Simulation summary

Formula, Space group, Case, Functional, Work function [eV]
Pt5SbP, P4/mmm, (001) surface, DFT (r2SCAN), 5.38
Ni4Th2La2Cs, Immm, "(010) surface, NSP calculation", r2SCAN+rVV10, 1.89
Mo5N6, P63/mcm, (10-13) surface, DFT (r2SCAN), 4.06
BaCaBi, I4/mmm, (001) surface, DFT (PBE), 1.90